First-principles data

the Ir(111) surface reaction *Ir(acac)3 → *Ir(acac)2 + *acac (acac: acetylacetonate) was studied in rev-vdW-DF2 (remark: the barrier may be far too high, as the path may not begin at the reactant's lowest pose; DFT didn't follow the whole path), where its Ir–O distance in the transition state, breaking bond equals 2.05 Å, its abs(ν_imag) at the TS, rigid slab equals 87 cm⁻¹, its q_ads(TS), net Bader charge equals -0.02 e and its ZPVE correction to the forward barrier height equals -0.01 eV.